DFT results

When GeSiC2 (P3m1, No. 156) (constrained to the SnSiC2 lattice) is calculated with PBEsol, the lowest q = 0 optical phonon frequency ν_opt (minus sign if imaginary) is 129.4 cm⁻¹, the mean high-frequency relative permittivity is 8.558, the orientationally averaged refractive index in the long-wavelength limit is 2.925 and the birefringence (ne − no) is 0.082. When BiSb3S2Te4 (Cm, No. 8) (uniaxially strained by +1.6% along [100]) is calculated with PBE+D3(BJ), the longest Bi–neighbour distance in the first coordination sphere is 3.216 Å and the mean strain normal to the load axis is -0.394 %. We ran PBEsol on Ce2TiO6 (P-3m1, No. 164) (remark: doubtful) and found that its CBM effective mass is 4.32 m₀. When Pb2SnTiO6 (Pmm2, No. 25) is calculated with r2SCAN0, the calculated direct gap Eg,dir is 4.128 eV. When GeSi7 (P-43m) (-0.75% biaxial strain in the (001) plane) is calculated with GFN1-xTB (tight binding), the average volume per atom is 22.1 Å³ per atom. We ran MACE-MPA-0 (machine-learned potential) on InGaAlSb3 (P3m1, No. 156) and found that its elastic stiffness constant C44 is 18.72 GPa, its isotropic Poisson ratio (VRH) is 0.294, its Vickers hardness (empirical model) is 3.291 GPa, its longitudinal sound velocity vl (polycrystalline) is 3.860 km s⁻¹, its shear sound speed (polycrystalline) is 2.086 km s⁻¹ and its Debye temperature (elastic) is 218.6 K. We ran PW91 on Nb4CP3 (Pmmm) (at 10 GPa) and found that its N(E) within ~0.2 eV of EF is 0.539 states/eV per atom. We ran PBE+D3(BJ) on BaCuSnO4 (I4mm, No. 107) and found that its average volume per atom is 14.2 Å³ per atom. When Sn2STe3 (P3m1, No. 156) is calculated with LDA, the calculated bandgap is 0.00 eV. We ran rev-vdW-DF2 on B3N2P (Cm, No. 8) and found that its compression modulus is 164 GPa. When SnSi5Ge6 (Cm) is calculated with GFN1-xTB (tight binding), the average volume per atom is 23.8 Å³ per atom. We ran PBEsol on WTiO4 (Cmmm) and found that its N(E) within ~0.2 eV of EF is 0.616 states/eV per atom. When La2SbF2Cl (P4mm, No. 99) is calculated with r2SCAN (remark: doubtful: the cell is unstable against strain in DFT), the elastic stiffness constant C44 is 8.26 GPa. When gray arsenic is calculated with PBE, the density is 5.505 g/cc, the mean nearest-neighbor separation is 2.550 Å, the cell length a is 3.810 Å, the cell length c is 10.79 Å and the avg. NN distance at the As site (3 neighbors) is 2.550 Å. Experimentally, As (R-3m) has a density of 5.73 g/cm³ (grey, trigonal, 298 K) and a = 3.76, c = 10.555 Å (arsenic structure, 299 K, X-ray diffraction). When PtCoAl2 (P4/mmm, No. 123) is calculated with PBE, the density is 9.663 g/cc, the mean nearest-neighbor separation is 2.547 Å, the cell length a is 2.999 Å, the cell length c is 5.885 Å and the avg. NN distance at the Pt site (14 neighbors) is 2.794 Å. We ran PBEsol on MgAl2HfO6 (Pmma) (Pmma order with 67% unlike pairs) (remark: doubtful: it includes the strain energy of another functional's geometry) and found that its E_f is -3.15 eV atom⁻¹.